Formula & System & Method & Remark & Result \\
\hline
gaseous CH3CF=CH2 & name: 2-fluoropropene & r2SCAN-D4//ωB97X-D3(BJ) & this method's mean absolute error is over its lab check's limit & IP_vert 9.62 eV \\
gaseous GaH3(py) & name: trihydrido(pyridine)gallium & ωB97M-V//ωB97X-D3(BJ) & not checked against measurements & IP_vert 9.52 eV; adiabatic ionization energy (AIE) 8.46 eV; EA (vertical) 0.19 eV; EA_ad 0.60 eV; VDE of the anion 0.85 eV \\
gaseous CuCl(PF3) & name: chloro(trifluorophosphine)copper & PBE0-D3(BJ)//ωB97X-D3(BJ) & not checked against measurements & IP_vert 9.98 eV; EA (vertical) 0.30 eV; EA_ad 1.09 eV; VDE of the anion 3.77 eV \\
gaseous In(vinyl)3 & name: trivinylindium & CCSD(T)//ωB97X-D3(BJ) & not checked against measurements & IP_vert 9.28 eV; adiabatic ionization energy (AIE) 8.35 eV; EA (vertical) 0.10 eV; EA_ad 0.57 eV; VDE of the anion 1.26 eV \\